Calculated properties

r2SCAN predicts that the (100) tetragonal Ir4Y5Ge10 surface in P4/mbm has a specific surface energy of 1.47 J/m^2. r2SCAN+rVV10 gives the (11-20) hexagonal Na3Y3B4O12 surface in P6_3mc a specific surface energy of 1.04 J/m^2. r2SCAN predicts that the (010) orthorhombic Tl2Li2GeTe4 surface in Fmm2 has a specific surface energy of 0.14 J/m^2. r2SCAN gives the (150) surface of Ti3N2 in Immm a specific surface energy of 2.14 J/m^2. r2SCAN predicts that the (301) tetragonal Fe4Nb4Si7 surface in I4/mmm has a specific surface energy of 2.28 J/m^2. r2SCAN gives the (10-10) surface of BaGa2O4 in P63 a specific surface energy of 1.35 J/m^2. r2SCAN gives the (110) orthorhombic Sn3CuBa2 surface in Fmmm a specific surface energy of 0.63 J/m^2. r2SCAN predicts that the (112) scheelite-type TcKO4 surface has a specific surface energy of 0.21 J/m^2. r2SCAN predicts that the (210) orthorhombic Al3ScN4 surface in Pmn2_1 has a specific surface energy of 2.04 J/m^2. r2SCAN gives the (101) tetragonal HgCuAgSiSe4 surface in I-4 (remark: may be polar) a specific surface energy of 0.37 J/m^2. r2SCAN gives the (100) argyrodite Ag8GeS6 surface a specific surface energy of 0.29 J/m^2. r2SCAN+rVV10 predicts that the (010) monoclinic Li5PSe4Cl2 surface in Cm has a specific surface energy of 0.35 J/m^2. r2SCAN+rVV10 predicts that the (001) surface of TbS2 in P4/nmm has a specific surface energy of 0.75 J/m^2. r2SCAN gives the (101) orthorhombic CoFe2B2 surface in Cmmm a specific surface energy of 2.28 J/m^2. r2SCAN predicts that the (110) tetragonal ReNb8 surface in I4/mmm has a specific surface energy of 2.31 J/m^2. r2SCAN predicts that the (101) orthorhombic IrNdGe surface in Pnma has a specific surface energy of 0.93 J/m^2. r2SCAN predicts that the (112) tetragonal PbTe2 surface in I4/mcm has a specific surface energy of 0.18 J/m^2. r2SCAN predicts that the (401) surface of Ti5Sn2 in C2/m has a specific surface energy of 1.61 J/m^2. r2SCAN predicts that the (111) surface plane of senarmontite (Sb2O3) has a specific surface energy of 0.10 J/m^2. r2SCAN predicts that the (101) surface of D022 TiAl3 in I4/mmm has a specific surface energy of 1.88 J/m^2. r2SCAN predicts that the (310) sillenite Bi12GeO20 surface has a specific surface energy of 0.59 J/m^2. r2SCAN+rVV10 predicts that the (001) tetragonal Cd4MgTe5 surface in I-4m2 has a specific surface energy of 0.45 J/m^2. r2SCAN gives the (11-20) surface of Ca3IrO6 in R-3 a specific surface energy of 1.09 J/m^2. r2SCAN+rVV10 predicts that the (130) orthorhombic C6O3N6 surface in P2_12_12_1 (remark: perhaps lowered by a distortion) has a specific surface energy of 0.07 J/m^2. r2SCAN predicts that the (102) surface of SrAlGeF in P4/nmm has a specific surface energy of 0.61 J/m^2. r2SCAN predicts that the (20-1) monoclinic TiHf2C2 surface in C2/m has a specific surface energy of 1.99 J/m^2. r2SCAN gives the (013) surface of TaNiGe in Pnma (no spin) a specific surface energy of 2.20 J/m^2. r2SCAN predicts that the (10-12) hexagonal Laves phase Fe2Sc surface in P6_3/mmc has a specific surface energy of 2.00 J/m^2. r2SCAN gives the (01-12) surface of SrGa2As2O7 in R32 a specific surface energy of 0.82 J/m^2. r2SCAN+U predicts that the (010) triclinic SrZnVP2O8 surface in P-1 has a specific surface energy of 0.78 J/m^2. r2SCAN+rVV10 predicts that the (101) tetragonal BiCdSrH surface in P4/nmm has a specific surface energy of 0.63 J/m^2. r2SCAN+rVV10 gives the (100) orthorhombic CdCa3O4 surface in Pmmn a specific surface energy of 0.80 J/m^2.